Computed values

1. cubic ZrB12(001) slab (Fm-3m), 7.4 Å thick: MVS density of states within about 0.2 eV of the Fermi level 0.217 states/eV per atom
2. hexagonal Al6Ga2Fe(10-10) slab (P-62m), 6.1 Å thick: r2SCAN density of states within about 0.2 eV of the Fermi level 0.355 states/eV per atom, spin polarisation near the Fermi level -14.33 %, largest spin moment on one atom 1.573 μB
3. Y6C2N (C2/m), (010) surface, 7.1 Å film: BEEF-vdW density of states within about 0.2 eV of the Fermi level 1.015 states/eV per atom
4. trigonal InCuAg4 (P3m1): r2SCAN density of states within about 0.2 eV of the Fermi level 0.231 states/eV per atom
5. cubic AlNiPdTi(110) slab (F-43m), 12.8 Å thick: rev-vdW-DF2 density of states within about 0.2 eV of the Fermi level 0.790 states/eV per atom
6. orthorhombic GaRuMg(100) slab (Amm2), 6.3 Å thick: HSE06 density of states within about 0.2 eV of the Fermi level 0.503 states/eV per atom
7. tetragonal VTi2Ge2(101) slab (P4/mbm), 6.2 Å thick: rev-vdW-DF2 density of states within about 0.2 eV of the Fermi level 1.034 states/eV per atom
8. Au2MgBa, (11-20)-oriented film, film thickness ~14 Å, plane indexed on the ordered lattice, Ag replacing the outermost Au atoms: HSE12 density of states within about 0.2 eV of the Fermi level 0.446 states/eV per atom
9. Ti2HfO, (100)-oriented film, film thickness ~9 Å, plane indexed on the ordered lattice, Ge replacing the outermost Ti atoms: r2SCAN density of states within about 0.2 eV of the Fermi level 0.614 states/eV per atom
10. monoclinic Mo4W2Ta2Ti (C2/m): PBEsol density of states within about 0.2 eV of the Fermi level 0.542 states/eV per atom, shear modulus (Hill average) 109.4 GPa, Young's modulus (Hill average) 286.5 GPa, Poisson's ratio (Hill average) 0.310, longitudinal speed of sound in a polycrystal 5.415 km/s, transverse speed of sound in a polycrystal 2.844 km/s
11. LaY3Ag2 (P4/mmm): vdW-DF3-opt1 density of states within about 0.2 eV of the Fermi level 1.171 states/eV per atom
12. cubic AlCuIrTi(110) slab (F-43m), 4.3 Å thick: HISS+SOC density of states within about 0.2 eV of the Fermi level 0.669 states/eV per atom
13. Cr3Rh4 (I4/mmm), (100) surface, 6.6 Å film: r²SCAN+rVV10 (remark: doubtful: the cells may be in different spin or electronic states, so their differences needn't come from the stated change) density of states within about 0.2 eV of the Fermi level 1.103 states/eV per atom
14. cubic PdRhScMg(110) slab (F-43m), 11.2 Å thick: BLYP density of states within about 0.2 eV of the Fermi level 0.519 states/eV per atom
15. V5Cr3 (P4/mmm), (110) surface, 6.1 Å film: HSE12s density of states within about 0.2 eV of the Fermi level 0.801 states/eV per atom
16. Ti3Cr2N5 (Immm): MS-PBEl density of states within about 0.2 eV of the Fermi level 0.317 states/eV per atom, spin polarisation near the Fermi level -33.88 %, largest spin moment on one atom 2.423 μB
17. trigonal Nb6CN2(10-10) slab (P-31m), 13.8 Å thick: r2SCAN density of states within about 0.2 eV of the Fermi level 0.573 states/eV per atom
18. NbW3Mo (Fmm2), (010) surface, 9.0 Å film: HSE06 density of states within about 0.2 eV of the Fermi level 0.588 states/eV per atom
19. cubic RuV2Ta(110) slab (F-43m), 6.5 Å thick: PBEsol density of states within about 0.2 eV of the Fermi level 1.238 states/eV per atom
20. hexagonal Ir (P6_3/mmc): r²SCAN+SOC density of states within about 0.2 eV of the Fermi level 0.985 states/eV per atom, mean Fermi velocity 5.317 10⁵ m/s
21. PtNiGa (C2/m): PBEsol density of states within about 0.2 eV of the Fermi level 0.449 states/eV per atom, shear modulus (Hill average) 69.17 GPa, Young's modulus (Hill average) 186.9 GPa, Poisson's ratio (Hill average) 0.351, longitudinal speed of sound in a polycrystal 4.699 km/s, transverse speed of sound in a polycrystal 2.250 km/s
22. tetragonal BiSnAg2Au2 (I4mm): r²SCAN+SOC density of states within about 0.2 eV of the Fermi level 0.336 states/eV per atom
23. orthorhombic Au5Ta(010) slab (Amm2), 5.6 Å thick: HSE06 (remark: doubtful: the cells may differ in a second way, such as a distortion that only some of them made, so their differences needn't come from the stated change) density of states within about 0.2 eV of the Fermi level 0.398 states/eV per atom
24. orthorhombic BiSrAs(001) slab (Cmcm), 4.3 Å thick: HSE06 (remark: doubtful) density of states within about 0.2 eV of the Fermi level 0.751 states/eV per atom
25. InZn2Mg3, (110)-oriented film, film thickness ~9 Å, plane indexed on the ordered lattice, Ag replacing the outermost Mg atoms: PBEsol (remark: doubtful) density of states within about 0.2 eV of the Fermi level 0.428 states/eV per atom
26. tetragonal NiPt5Fe4(110) slab (P4/mmm), 7.6 Å thick: HISS density of states within about 0.2 eV of the Fermi level 0.283 states/eV per atom, spin polarisation near the Fermi level -23.16 %
27. Mg4Ag5Zn (P4/mmm), (110) surface, 6.9 Å film: PBEsol density of states within about 0.2 eV of the Fermi level 0.332 states/eV per atom
28. Sc2PdCuAl4 (Amm2): HSE06 density of states within about 0.2 eV of the Fermi level 0.228 states/eV per atom
29. orthorhombic Pd3HfSc2Ge3(110) slab (Amm2), 7.3 Å thick: optPBE-vdW density of states within about 0.2 eV of the Fermi level 0.638 states/eV per atom
30. hexagonal InAg(10-10) slab (P6/mmm), 13.1 Å thick: PBEsol (remark: doubtful) density of states within about 0.2 eV of the Fermi level 0.384 states/eV per atom
31. WRu5Al4 (P4/mmm): mBEEF density of states within about 0.2 eV of the Fermi level 0.712 states/eV per atom
32. TaMo2 (P4/mmm), (110) surface, 4.5 Å film: HISS density of states within about 0.2 eV of the Fermi level 0.843 states/eV per atom